Simulation summary

Within ωB97M-V//ωB97X-D3(BJ), gaseous NbCl4(NCO) (name: tetrachloro(isocyanato)niobium) is found to have a nitrogen 2p content of the orbital vacated by vertical electron removal of 46 %, a chlorine 3p content of the orbital vacated by vertical electron removal of 25 %, an oxygen 2p content of the orbital vacated by vertical electron removal of 24 % and a r_rms of the orbital vacated on vertical ionisation of 2.1 angstrom. A surface Ti atom (bonded to 7 Si, and to N of the adsorbate; 0.2 Å above the adsorbate-free surface's top heavy atom) beside intact adsorbed SiMe3(NMe2) on bare C54-TiSi2(001) (coverage 0.64 per nm²) was studied in PBEsol ΔSCF on r²SCAN+rVV10 geometries (remark: its lab check passed, but had no case like this; the thin slab distorts; the surface is metastable, as it has a lower form; its calibration, in a metal, may not carry over; a bond of the surface opens), where its Ti 2p3/2 binding energy (referenced to the Fermi level, calibrated to one measured line) equals 454.09 eV. Si–O cleavage by HF at Si(OH)2-O in the Si(OH)2O(SiH2O)2 ring (strained-SiO2 cluster model, aqueous) (with 3 extra explicit water molecules and 1 M etchant, via an associative route) was studied in ωB97M-V/SMD//B3LYP-D4 (remark: this method missed its lab check), where its reactant-complex free energy at 25 °C, referenced to the free reactants equals 20.1 kJ mol⁻¹, its free energy of activation from the separated reactants to the first transition state at 25 °C (Si–F bond formation with 2 hydrogen transfers) equals 52.4 kJ mol⁻¹, its Gibbs free energy of the intermediate (adduct) relative to the separated reactants at 25 °C equals 48.0 kJ mol⁻¹ and its G(product complex) − G(separated reactants) at 25 °C equals -1.5 kJ mol⁻¹. A Zn atom (neighbours O at 1.92, 1.96 and 2.01 Å; H at 1.74 Å; nearest metal In at 3.09 Å; 1.74 Å from the defect) at an O vacancy holding one H (charge +1; as H on metal; the missing O was bonded to 3 In and 1 Zn; nearest metals Zn at 1.9 Å, In at 2.0 Å, In at 2.4 Å, In at 2.4 Å and Ga at 3.5 Å) in InGaZnO4 in the amorphous state was studied in r2SCAN (remark: not checked against measurements; a learned potential made the glass; without the cell's charged background, about 0.2 eV higher per unit of positive charge; with the core hole its sign may differ), where its initial-state Zn 1s binding energy relative to the average for zinc in the defect-free film equals 1.36 eV and its initial-state Zn 1s core-level binding energy shift relative to the same atom in the defect-free structure equals 0.90 eV. Within r²SCAN on r²SCAN+rVV10 geometries, the adsorbed product of the step O-H* + SiMe3Cl → O-SiMe3* + HCl on OH-terminated m-HfO2(-111) (terminal OH: 2.3 nm⁻², bridging OH: 2.3 nm⁻²) (at a coverage of 0.76/nm²) (remark: the product may have lower forms) is found to have an adsorbate-induced vacuum level shift relative to the adsorbate-free surface of -0.13 eV. Within rev-vdW-DF2, the reaction CuCl* → Cu* + Cl* on Al-terminated θ-CuAl2(001) precovered with 15.7 Al per nm² (1.46 nm² cell) (remark: this method missed its lab check on clean surfaces' barriers; the surface itself rearranges; an adsorbed state may be short-lived; it may split as it lands) is found to have a forward activation barrier from the adsorbed reactant of 0.05 eV. the gas-phase dissociative electron attachment e⁻ + AlH2(nPr) → AlH(nPr)⁻ + H was studied in PBE0-D3(BJ)//ωB97X-D3(BJ) (remark: not checked against measurements), where its 0 K thermochemical limit for the reaction equals 2.46 eV. An O atom (bonded to 2 In and 2 Zn at 1.97 to 2.28 Å) (the higher in coupling of 2 such) in amorphous In-Zn mixed oxide with a molar In-to-Zn ratio of 1:1 (pristine structure from quench run 1) was studied in r2SCAN (remark: such values missed their lab check; a learned potential made the glass), where its ¹⁷O quadrupolar coupling constant C_Q equals 2.61 MHz and its EFG asymmetry parameter η equals 0.33. An In atom (neighbours O at 2.12, 2.12, 2.12, 2.22, 2.22 and 2.33 Å; nearest metal Ga at 3.03 Å; 4.39 Å from the defect) at an O vacancy (charge +1; the missing O was bonded to 2 In, 1 Ga and 1 Zn; nearest metals Ga at 1.8 Å, In at 2.2 Å, In at 2.6 Å, Zn at 2.7 Å and Ga at 3.7 Å) in non-crystalline In–Ga–Zn oxide with [In]:[Ga]:[Zn] = 3:1:2 was studied in HSE06 on r²SCAN geometries (remark: not checked against measurements; a learned potential made the glass; it may ionize in a larger cell; this method's Ga and In couplings were 30 to 70% too small in two measured radicals; the isotropic part lacks core polarization; this form is never the stable one in HSE06), where its isotropic ¹¹⁵In HFCC equals 138 MHz, its principal ¹¹⁵In hyperfine coupling constant of least magnitude equals 136 MHz, its ¹¹⁵In HFCC (intermediate-magnitude principal component) equals 136 MHz and its A_max(¹¹⁵In) (hyperfine principal value of largest magnitude) equals 141 MHz. Pt [Fm-3m] was studied in PBEsol, where its bulk electronic density of states at E_F equals 2.00 states/(eV atom). Within LAK ΔSCF on r²SCAN geometries, an O atom (neighbours Ga at 2.00 Å (which has 5 O), In at 2.08 Å (6 O), Ga at 2.14 Å (6 O), In at 2.19 Å (6 O)) in amorphous In-Ga oxide (In:Ga = 2:1) (defect-free, quenched sample 2) (remark: not checked against measurements; a learned potential made the glass) is found to have a ΔBE(O 1s) relative to the O mean in the defect-free film of 0.29 eV. Be-doped m-ZrO2 (P21/c), 6.25 cat% Be, with 3.12% compensating O vacancies (cell and ions relaxed to zero stress, single Zr30Be2O62 SQS cell) was studied in HSE06 (remark: not checked against measurements), where its smallest pseudocubic lattice constant equals 5.158 angstrom, its intermediate edge length of the pseudocubic cell equals 5.165 angstrom and its largest of the three pseudocubic cell lengths equals 5.337 angstrom. the gas-phase dissociation AlCl3(NCMe)⁺ → AlCl3 + MeCN⁺ (NCMe: acetonitrile) was studied in ωB97M-V//ωB97X-D3(BJ) (remark: not checked against measurements), where its dissociation energy at 0 K equals 3.20 eV. V_O with added H near the a-Al2O3/a-InGa3Zn2O8 interface (5.2 angstroms inside the Al2O3 (amorphous) from interface 1) was studied in r2SCAN (remark: one site in one model; a lower structure may be missing; the passivant doesn't stay bonded at the defect; not checked against measurements), where its energy of reaction for passivation, atoms referenced to H2 molecules, Fermi energy at midgap of a-InGa3Zn2O8 (negative = exothermic) equals -1.32 eV. a shorted capacitor of tetragonal (P4mm) BaTiO3 (001) between SrO-ended SrRuO3(001) electrodes (13 cation planes thick, ending in TiO2, cubic perovskite SrRuO3 strained to fit the film, abrupt single-domain model) was studied in PBEsol on r²SCAN+rVV10 geometries (remark: not checked against measurements; a band edge may be pinned at the Fermi level), where its E_⊥ in the film (normal to the film plane, negative if opposing P) equals -2.0 MV/cm. the gas-phase reaction HI → H + I was studied in optB88-vdW//PBE0-D3(BJ) (remark: not checked against measurements), where its ΔH_rxn at 298 K equals 295.9 kJ mol⁻¹.